Compound  Symmetry  Theory  Remark  Net magnetic moment [μB/atom]
K2TbCl5  Pnma  r²SCAN  4f moments left out  0.00
tetragonal NiAsO$_4$  I4$_1$md  r2SCAN+U  -  0.17
tetragonal Pt$_8$Ga$_2$As  P4/mmm  r²SCAN  -  0.00
orthorhombic GdSbTe$_3$  Pnma  r2SCAN+rVV10  the magnetic order is undecided  0.00
A15 Mo$_3$Ir  -  PBEsol  -  0.00
orthorhombic Cu$_2$NiO$_3$  Pmmn  r²SCAN  -  0.00
cubic ordered Mg$_{0.75}$Hg$_{0.25}$S  P$\bar{4}$3m  r2SCAN+rVV10  -  0.00
rhombohedral Sr$_2$CuO$_2$Cl  R$\bar{3}$m  HSEsol  -  0.00
rhombohedral InSn$_2$S$_4$  R$\bar{3}$m  r2SCAN+rVV10  -  0.00
ScNbGe  I4/mmm  PBEsol  -  0.00
monoclinic SrSnBr$_4$  C2/m  HSE06  -  0.00
trigonal Mg$_2$VO$_3$  P$\bar{3}$m1  r²SCAN  -  0.00